DFT results

Task: estimate the rev-vdW-DF2 result for SiO/RuSi(110) (CsCl-type, Ru/Si-terminated) (remark: a pose that displaces a surface atom is lower).
Answer: shortest bond from adsorbate Si to surface Ru 2.39 Å, shortest bond from adsorbate Si to surface Si 2.85 Å and O-Si bond length within the adsorbate 1.53 Å

Q: What does r2SCAN+rVV10 give for SiH2(NEt2)2 adsorbed on Ru(0001), with a quarter layer of O in hcp hollows (2×2) (undissociated, 0.57 molecules/nm²) (remark: partly dissociated, with a bond stretched by over 18%; at best metastable, as a reacted form is lower in r2SCAN+rVV10; a bond of the surface opens)?
A: The shortest bond from adsorbate Si to surface Ru is 2.31 Å, the shortest bond from adsorbate N to surface Ru is 2.42 Å, the shortest bond from adsorbate H to surface Ru is 1.65 Å, the largest change in Si-H bond length on adsorption is 0.277 Å, the largest change in Si-N bond length on adsorption is 0.090 Å and the largest change in C-N bond length on adsorption is 0.034 Å.